Calculated properties

r2SCAN meta-GGA gives an In atom (neighbours O at 2.13, 2.13, 2.18, 2.21 and 2.21 Å; H at 2.44 Å; nearest metal Zn at 3.13 Å; 1.96 Å from the defect) at an O vacancy holding one H (charge 0; as H on metal; the missing O was bonded to 3 In and 1 Ga; nearest metals Ga at 1.7 Å, In at 2.0 Å, In at 2.3 Å, In at 2.5 Å and Ga at 3.4 Å) in InGaZnO$_{4}$ with an amorphous structure (remark: a learned potential made the glass; this form is never the stable one in HSE06) a spin-up minus spin-down s-electron count in the atomic PAW sphere of 0.009 electrons, a n$_{p}$↑ − n$_{p}$↓ within the atomic PAW sphere of 0.005 electrons and an on-site d spin population (PAW sphere) of 0.001 electrons.